Calculated properties

- SrZnTe2 (P3m1): r²SCAN enthalpy of formation -1.11 eV per atom
- anti-K2NiF4-type Ca4As2O (110): r2SCAN+rVV10 E_surf 0.93 J m-2
- ordered HgSn0.5Si0.5As2 (102) (I-4): r2SCAN+rVV10 E_surf 0.65 J m-2
- W2FeB2 (P4/mbm): r²SCAN shear modulus 199 GPa, modulus of elasticity 493 GPa
- V6Mo13N20 (P-31m): r²SCAN theoretical density 8.10 g/cc, formation energy ΔEcp relative to the most competing phases 16 meV atom⁻¹, E_coh 5.84 eV per atom, electronic DOS g(EF) 0.25 per eV per atom
- Hf3MoN6 (Pna2_1): r²SCAN net spin moment 0.00 μB/atom
- Cr2ZnGe (I4/mmm): r²SCAN enthalpy of formation 0.03 eV per atom
- Mn2Ga (I4/mmm): r²SCAN net spin moment 0.00 μB/atom [observed: Mn2Ga (D022, I4/mmm): saturation moment per atom 0.47 μB]
- NaHg4SbTe3 (P-43m): r²SCAN calculated band gap 0.00 eV
- In2RuTaO8 (P2/c): r²SCAN enthalpy of formation -1.99 eV per atom
- BiCoGaO6 (P-31c): r2SCAN+U+rVV10 enthalpy of formation -1.25 eV per atom
- LaRh2Ga2 (P4/nmm): r²SCAN theoretical density 8.53 g/cc, formation energy ΔEcp relative to the most competing phases 12 meV atom⁻¹, E_coh 4.98 eV per atom, electronic DOS g(EF) 0.46 per eV per atom